{"formula": "CoWF6", "sg": "R-3, No. 148", "case": "in the unit cell of CoCrF6", "xc": "PBEsol", "net spin moment [μB/atom]": 0.12}
{"formula": "UPt2In", "sg": "I4/mmm, No. 139", "case": "(001) plane strained biaxially by +2%", "xc": "rev-vdW-DF2", "net spin moment [μB/atom]": 0.00}
{"formula": "Fe5Ni4Si3", "sg": "Imm2, No. 44", "case": "Imm2 configuration, 50% heteroatomic pairs", "xc": "HSE06", "net spin moment [μB/atom]": 1.18}
{"formula": "Rh4Fe", "sg": "R-3m", "xc": "r²SCAN", "net spin moment [μB/atom]": 0.66}
{"formula": "stannite-type CuMn2InSe4", "case": "uniaxial [110] strain of -1%", "xc": "r2SCAN+rVV10", "net spin moment [μB/atom]": 0.00}
{"formula": "CsNaLiNiO2", "sg": "I-4m2", "xc": "AM05", "net spin moment [μB/atom]": 0.17}
{"formula": "MgCoPt2B", "sg": "P4/mmm, No. 123", "case": "in the unit cell of MgCoNi2B", "xc": "MGGAC", "net spin moment [μB/atom]": 0.18}
{"formula": "Fe3PtNi2", "sg": "Cmmm, No. 65", "case": "under +3.6% shear between [001] and [100]", "xc": "PBEsol", "net spin moment [μB/atom]": 1.60}